{"compound": "CuCoNiO4", "space_group": "Imma", "system": "Cl incorporated on the O sublattice (next to 1 Co, 1 Cu and 2 Ni), 1 in 16", "method": "HSE06", "calculated widest gap in the density of states around EF [eV]": 0.205, "calculated electronic gap between occupied and empty levels [eV]": 0.000, "net magnetic moment of the simulation cell (spin only) [μB]": 1}
{"compound": "CuAlSe2(11-20) surface", "space_group": "R3m", "system": "9.9 Å film", "method": "r2SCAN", "ionization potential [eV]": 5.05}
{"compound": "LiBa2RuO6", "space_group": "Fm-3m", "method": "HSE06", "calculated energy gap [eV]": 0.00}
{"compound": "WNiSi", "system": "(001) thin film, about 10 Å thick (on the ordered crystal's own axes), with Mo for the outermost W", "method": "LDA", "electronic density of states near the Fermi level (within about 0.2 eV) [states/eV per atom]": 0.629}
{"compound": "TaCo2Ni", "space_group": "P4/mmm", "system": "neutral antisite Co on the Ni sublattice, 32-atom cell, from the pure elements", "method": "PET-OMat-S (machine-learned potential)", "formation enthalpy [eV]": 0.17}
{"compound": "Ru4Co7Ni", "space_group": "P3m1", "system": "Cu incorporated on the Ru sublattice (site 3 of 4), 25% Cu", "method": "PBEsol+SOC", "electronic density of states near the Fermi level (within about 0.4 eV) [states/eV per atom]": 1.212, "net magnetic moment of the simulation cell (spin only) [μB]": 10.22, "highest spin moment of any atom [μB]": 1.701, "magnitude of the largest atomic orbital magnetic moment [μB]": 0.084}
{"compound": "Si4SeS", "space_group": "P-1", "method": "LDA", "atomic volume [Å³/atom]": 21.1}
{"compound": "Sr2AsCl", "space_group": "R-3m", "method": "r2SCAN", "calculated energy gap [eV]": 1.69}
{"compound": "WAs2", "space_group": "C2/m", "method": "PBEsol", "electronic density of states near the Fermi level (within about 0.4 eV) [states/eV per atom]": 0.400}
{"compound": "Ca2YAg(110) surface", "space_group": "P4mm", "system": "10.3 Å film", "method": "PBEsol", "electronic density of states near the Fermi level (within about 0.2 eV) [states/eV per atom]": 1.198}
{"compound": "Pd5Au2Ag", "space_group": "Pbam", "system": "Cu incorporated on the Ag sublattice, 1 in 4", "method": "PBEsol", "ΔE_sub [eV]": -0.05}
{"compound": "ZrSn2SSe5", "space_group": "Cm", "system": "free-standing 2D crystal, 1 layer", "method": "r2SCAN", "CBM depth below vacuum [eV]": 5.52}
{"compound": "MnPd3Al4(110) surface", "space_group": "P4/mmm", "system": "4.2 Å film", "method": "MACE-MPA-0 (machine-learned potential)", "surface formation energy [J m⁻²]": 1.30}
{"compound": "Pb7S4Se3", "space_group": "P1", "system": "As incorporated on the Se sublattice (site 2 of 3), 1 in 6", "method": "PET-OMat-S (machine-learned potential)", "ΔE_sub [eV]": 1.36}
{"compound": "CdZn2S3", "space_group": "Cm", "system": "Ag incorporated on the Cd sublattice (site 2 of 2), 1 in 6", "method": "HSE06", "calculated widest gap in the density of states around EF [eV]": 2.074, "calculated electronic gap between occupied and empty levels [eV]": 0.244, "highest spin moment of any atom [μB]": 0.193}
{"compound": "BaSrIn(110) surface", "space_group": "F-43m", "system": "5.8 Å film", "method": "PBEsol", "surface formation energy [J m⁻²]": 0.43}
{"compound": "Zn3Ga2Se6", "space_group": "R3", "system": "Li incorporated on the Zn sublattice, 1 in 9", "method": "WC", "remark": "doubtful: it includes the strain energy of another functional's geometry", "ΔE_sub [eV]": -0.07}
{"compound": "In4Ga3AlSb8", "space_group": "Cm", "system": "neutral antisite In on the Ga sublattice (site 3 of 3), 32-atom cell, from the pure elements", "method": "PBEsol", "remark": "doubtful: it relaxed to a cell whose proportions differ from the given one's by over 8%", "formation enthalpy [eV]": 0.05}
{"compound": "Hf2VN3", "space_group": "P-3m1", "method": "r2SCAN+SOC", "remark": "doubtful: it includes the strain energy of another functional's geometry", "formation energy per atom [eV atom⁻¹]": -1.61}
{"compound": "SbTeI", "space_group": "C2/m", "system": "neutral antisite Sb on the I sublattice, 36-atom cell, from the pure elements", "method": "LDA", "remark": "doubtful: it includes the strain energy of another functional's geometry", "formation enthalpy [eV]": 2.44}
{"compound": "PdGeBi(001) surface", "space_group": "C2/m", "system": "15.0 Å film", "method": "HISS", "calculated energy gap [eV]": 0.00}
{"compound": "WIr2Ga", "space_group": "P4/mmm", "system": "(110) surface, 8.0 Å film", "method": "HSE06", "electronic density of states near the Fermi level (within about 0.2 eV) [states/eV per atom]": 0.513}
{"compound": "GaAl4N5(100) surface", "space_group": "I-4", "system": "3.5 Å film", "method": "PBEsol+D3(BJ)", "remark": "doubtful: it includes the strain energy of another functional's geometry", "surface formation energy [J m⁻²]": 4.18}
{"compound": "ScTi2Ga4(101) surface", "space_group": "I4/mmm", "system": "4.2 Å film", "method": "LDA", "remark": "doubtful: it includes the strain energy of another functional's geometry", "surface formation energy [J m⁻²]": 1.73}
{"compound": "CaGeO3 wollastonite", "system": "Pt incorporated on the Ge sublattice (site 2 of 3), 1 in 6", "method": "r2SCAN", "ΔE_sub [eV]": 6.17}
{"compound": "Cs2K2ZnBiSb", "space_group": "R3m", "method": "HSE06", "calculated energy gap [eV]": 1.17}
{"compound": "Y2IrIn(110) surface", "space_group": "P4/mmm", "system": "7.3 Å film", "method": "PBEsol", "calculated energy gap [eV]": 0.00}
{"compound": "SrMn2F6", "space_group": "C2/m", "system": "Cr incorporated on the Mn sublattice, 1 in 8", "method": "r2SCAN", "remark": "not the ground state", "cell parameter a [Å]": 10.77, "b lattice parameter [Å]": 4.106, "unit cell dimension c [Å]": 7.457, "mean dopant-site bond length (CN = 6) [Å]": 2.114, "volume change per atom [%]": 0.084}
{"compound": "CuAsF5", "space_group": "C2/c", "system": "free-standing 2D crystal, 2 layers", "method": "r2SCAN+D3(BJ)", "remark": "not the ground state", "ionization potential [eV]": 8.34}
{"compound": "ScCrO4(110) surface", "space_group": "I4_1/amd", "system": "4.8 Å film", "method": "PBEsol+SOC", "CBM depth below vacuum [eV]": 5.30}
{"compound": "Pb3Zr2TiO9", "space_group": "Cm", "method": "SCAN+rVV10", "calculated widest gap in the density of states around EF [eV]": 3.021, "calculated electronic gap between occupied and empty levels [eV]": 3.021}
{"compound": "Zn2HgBiI3", "space_group": "Pm", "method": "vdW-DF3-opt1", "remark": "doubtful: it includes the strain energy of another functional's geometry", "mixing energy relative to Hg3BiI3 and Zn3BiI3 in the Pm structure [meV/atom]": 1.816}